Pb2HfSnO6 (Amm2) | PBE (remark: doubtful) | c-axis length 8.356 Å
aluminum antimonide (I-4m2), (001) biaxial strain, ε∥ = -1.5% | LDA (remark: doubtful) | c-axis length 6.223 Å
low cristobalite (silicon dioxide) | PBEsol (remark: doubtful) | c-axis length 6.980 Å; vs measured: a = 4.97, c = 6.92 Å (α cristobalite)
D019 Ti3Ga (P63/mmc), W substituting for Ti, 1 in 18 | r²SCAN | c-axis length 4.604 Å | average of the 12 shortest interatomic distances from the doping site 2.826 Å | ΔV_atom/V_atom -0.533 %
InGa3AlSb5 (Cm), Te(Sb) (next to 1 Ga and 3 In), 1 in every 15 substituted | PBE (remark: doubtful) | c-axis length 18.34 Å
anatase-type stannic oxide, P(O), 1 in every 20 substituted | PBEsol | c-axis length 10.27 Å | average of the 3 shortest interatomic distances from the doping site 2.445 Å | ΔV_atom/V_atom 3.861 %
AlBN2 (P-4m2), Si substituting for N, 1 in 16 | PBEsol | c-axis length 4.253 Å | average of the 4 shortest interatomic distances from the doping site 2.016 Å | ΔV_atom/V_atom 5.666 %
pilsenite (Bi4Te3), P(Te) (6-fold site), with 16.7% phosphorus | PBE+D3(BJ) (remark: doubtful) | c-axis length 41.61 Å
NiBrI (R3m), Cl(Br), 1 in every 8 substituted | PBE+D3(BJ) (remark: doubtful) | c-axis length 18.24 Å
Cu2ZnGeTe4 (I-4), Au substituting for Zn, 1 in 5 | r²SCAN (remark: doubtful) | c-axis length 12.00 Å
WMo3Te8 (P-6m2), In substituting for Mo (site 2 of 2), 1 in 9 | rev-vdW-DF2 (remark: doubtful) | c-axis length 28.18 Å
indium(III) antimonide (I-4m2), Sn(In), biaxial ε∥ = +1% on (001), 25% Sn | PBEsol (remark: doubtful) | c-axis length 6.608 Å
Hf2Sn2PtSe10 (P3m1), Cl(Se) (site 3 of 10), with 10% chlorine | rev-vdW-DF2 (remark: doubtful) | c-axis length 29.92 Å
GaVC2 (P1) | PBEsol | c-axis length 13.08 Å
NiSc (P4/mmm), Pt(Ni), biaxial ε∥ = +3% on (001), 25% Pt | PBEsol (remark: doubtful: the k-mesh, or the interpolation on it, may be too coarse) | c-axis length 3.111 Å | average of the 14 shortest interatomic distances from the doping site 2.939 Å | ΔV_atom/V_atom 2.693 %
Ga4Bi3Sb (I4mm), Ge(Bi) (site 2 of 2), 1 in every 12 substituted | PBE | c-axis length 10.12 Å | average of the 4 shortest interatomic distances from the doping site 2.715 Å | ΔV_atom/V_atom -1.327 %
CdF2 (I4/mmm), O substituting for F, under -1.2% of biaxial strain in the (001) plane, 6.25% O | PBEsol (remark: doubtful) | c-axis length 5.448 Å
Sc3In2GaN6 (P3m1) | PBEsol (remark: doubtful) | c-axis length 15.80 Å
Ga2CS (R3m), Zn substituting for Ga (3-fold site), 1 in 14 | PBEsol | c-axis length 18.30 Å | ΔV_atom/V_atom 0.018 %
sulphur (P3221) | PBE | c-axis length 4.422 Å
β-Sn3N4 (P63/m), S substituting for N (site 2 of 2), 1 in 16 | PBE | c-axis length 3.540 Å | average of the 3 shortest interatomic distances from the doping site 2.563 Å | ΔV_atom/V_atom 1.667 %
TaWTe4 (P-6m2), Sb substituting for Te (next to 3 Ta), 6.25% Sb | rev-vdW-DF2 (remark: doubtful) | c-axis length 14.07 Å | average of the 3 shortest interatomic distances from the doping site 2.842 Å
CuGaI4 (C2/m), Si(Ga), with 25% silicon | PBE+D3(BJ) (remark: doubtful) | c-axis length 7.041 Å
SnGe2Si5 (R3m), Ga substituting for Sn, 1 in 4 | PBE (remark: doubtful) | c-axis length 39.51 Å | average of the 4 shortest interatomic distances from the doping site 2.426 Å